Calculated properties

At the DFT (r2SCAN) level, the Zr–F complex (Zr_{La}–F_{O}) in hexagonal lanthanum oxide (q = 0, O site (6 × La, 2.73 Å)) (remark: such values missed their lab check, which had only other elements) shows an initial-state La 3d core-level binding energy shift relative to the pristine crystal for an atom 5.1 Å from the defect center of -0.13 eV.